Calculated properties

r2SCAN+rVV10 predicts that the reaction Ru(EtCp)2 → C14H17Ru* + H* (by C-H scission; Ru(EtCp)2 = bis(ethylcyclopentadienyl)ruthenium) at a full inhibitor layer of (dimethylamino)trimethylsilane (bound by SiMe3(NMe2) → SiC5H14N* + ½ H2; 2.0 per nm²), less one molecule per cell, on clean Co(0001) (1.47 nm² supercell) has a reacting C-H distance at the transition state of 1.43 Å, a reacting H-Co distance at the transition state of 1.52 Å and a reacting C-Co distance at the transition state of 2.60 Å. r2SCAN+rVV10 predicts that the reaction Mo(C6H6)2 → C12H11Mo* + H* (by C-H scission) at a full inhibitor layer of acetic acid (bound by AcOH → C2H3O* + O* + ½ H2; 3.9 per nm²), less one molecule per cell, on bare Mo(110) (1.54 nm² cell) (remark: a spectator ligand has slipped on or left its metal; an unconfirmed saddle; the inhibitors move aside, over an unknown barrier) has a reacting C-H distance at the transition state of 1.42 Å, a reacting H-Mo distance at the transition state of 1.85 Å and a reacting C-Mo distance at the transition state of 2.31 Å. r2SCAN+rVV10 gives the reaction Ru(EtCp)2 → C14H17Ru* + H* (by C-H scission; Ru(EtCp)2 = bis(ethylcyclopentadienyl)ruthenium) at a full inhibitor layer of butylamine (bound by BuNH2 → C4H10N* + ½ H2; 6.1 per nm²), less one molecule per cell, on clean Cu(111) (1.48 nm² supercell) (remark: an unconfirmed saddle) a reacting C-H distance at the transition state of 1.85 Å, a reacting H-Cu distance at the transition state of 1.66 Å and a reacting C-Cu distance at the transition state of 2.24 Å. r2SCAN+rVV10 gives the reaction Hf(NMe2)4 → C8H23HfN4* + H* (by C-H scission; Hf(NMe2)4 = tetrakis(dimethylamido)hafnium) at a full inhibitor layer of ethanethiol (bound by EtSH → C2H5S* + ½ H2; 6.3 per nm²), less one molecule per cell, on clean Ru(0001) (1.57 nm² supercell) a reacting C-H distance at the transition state of 1.99 Å, a reacting H-Ru distance at the transition state of 1.72 Å and a reacting C-Ru distance at the transition state of 2.89 Å. r2SCAN+rVV10 predicts that the reaction Mo(PhEt)2 → C16H19Mo* + H* (by C-H scission, on the surface's metal atoms; Mo(PhEt)2 = bis(ethylbenzene)molybdenum) at a full inhibitor layer of trimethoxy(propyl)silane (bound by Si(nPr)(OMe)3 → SiC5H13O2* + CH3O*; 1.7 per nm²), less one molecule per cell, on clean TiN(100) (1.78 nm² supercell) (remark: an unconfirmed saddle; its electronic state is in doubt) has a reacting C-H distance at the transition state of 1.69 Å, a reacting H-Ti distance at the transition state of 2.82 Å and a reacting C-Ti distance at the transition state of 2.27 Å. r2SCAN+rVV10 gives the reaction Hf(NEtMe)4 → C12H31HfN4* + H* (by C-H scission; Hf(NEtMe)4 = tetrakis(ethylmethylamido)hafnium) at a full inhibitor layer of acetylacetone (enol) (bound by Hacac → C5H7O2* + ½ H2; 2.7 per nm²), less one molecule per cell, on clean W(110) (1.48 nm² supercell) (remark: an unconfirmed saddle) a reacting C-H distance at the transition state of 1.54 Å, a reacting H-W distance at the transition state of 1.85 Å and a reacting C-W distance at the transition state of 2.34 Å. r2SCAN+rVV10 predicts that the reaction Hf(NMe2)4 → C8H23HfN4* + H* (by C-H scission; Hf(NMe2)4 = tetrakis(dimethylamido)hafnium) at a full inhibitor layer of bis(dimethylamino)dimethylsilane (bound by SiMe2(NMe2)2 → SiC6H17N2* + ½ H2; 1.2 per nm²) on bare Pt(111) (1.67 nm² cell) (remark: an unconfirmed saddle; other bonds change too) has a reacting C-H distance at the transition state of 1.54 Å, a reacting H-Pt distance at the transition state of 1.64 Å and a reacting C-Pt distance at the transition state of 2.91 Å. r2SCAN+rVV10 predicts that the reaction Hf(NMe2)4 → C8H23HfN4* + H* (by C-H scission; Hf(NMe2)4 = tetrakis(dimethylamido)hafnium) at a full inhibitor layer of butylphosphonic acid (bound by BuPO3H2 → PC4H10O3* + H*; 3.8 per nm²) on clean TiSi2(001) with the C54 structure (1.57 nm² supercell) (remark: an unconfirmed saddle; the slab has a lower form) has a reacting C-H distance at the transition state of 1.71 Å, a reacting H-Ti distance at the transition state of 1.98 Å and a reacting C-Si distance at the transition state of 5.37 Å.